{"formula": "half-Heusler HfPtGe", "sg": "F-43m", "xc": "DFT-PBEsol", "bulk modulus K [GPa]": 164}
{"formula": "Ga2Te3", "sg": "#109", "xc": "PET-OMAD-S (machine-learned potential)", "cell volume per atom [Å3/atom]": 34.6}
{"formula": "Ti2Cu3Ag", "sg": "#187", "xc": "optB88-vdW", "DOS near EF (about ±0.4 eV) [states/eV per atom]": 0.762, "energy relative to the composition-weighted average of TiCu2 and TiAg2 in their P6/mmm forms [meV atom⁻¹]": 31.59}
{"formula": "Y3PdZn2", "sg": "P-3m1", "xc": "r²SCAN+SOC", "E_f [eV atom⁻¹]": -0.57}
{"formula": "Mn2CoGe", "sg": "#216", "case": "shear strain of +3% between the [110] and [001] directions", "xc": "DFT-r2SCAN", "remark": "doubtful: the run may have ended in a false, metastable or unconverged electronic or spin state", "minimum optical phonon frequency ω_min at the Γ point (imaginary modes negative) [cm⁻¹]": 139.0}
{"formula": "FrInTe2", "sg": "P63/mmc", "xc": "DFT-PBEsol", "cell volume per atom [Å3/atom]": 37.2}
{"formula": "HfZr2Se3S3", "sg": "#1", "xc": "PET-OMat-S+D3(BJ) (machine-learned potential)", "cell volume per atom [Å3/atom]": 23.2}
{"formula": "LaAu2Zn2", "sg": "#139", "case": "+1% [001] uniaxial strain", "xc": "DFT-PBEsol", "cell volume per atom [Å3/atom]": 20.3}
{"formula": "TaNb2V2", "sg": "#8", "xc": "PET-MAD-S 1.6 (machine-learned potential)", "bulk modulus K [GPa]": 143}
{"formula": "Cd3Zn3S2Te4", "sg": "Cm", "case": "+1.5% biaxial strain in the (001) plane", "xc": "DFT-r2SCAN", "minimum optical phonon frequency ω_min at the Γ point (imaginary modes negative) [cm⁻¹]": 25.59}
{"formula": "YSc3C2Se2", "sg": "#156", "xc": "SCAN+rVV10", "DOS near EF (about ±0.2 eV) [states/eV per atom]": 0.057}
{"formula": "MgAl2O4 spinel", "sg": "Fd-3m", "expt.": "thermal conductivity = 15.1 W/(m K) (spinel, ceramic)", "xc": "DFT-r2SCAN", "isotropic average of the lattice thermal conductivity tensor at 300 K [W/(m K)]": 37.53, "mean phonon thermal conductivity κph at 300 K, excluding phonon-isotope scattering [W/(m K)]": 38.03}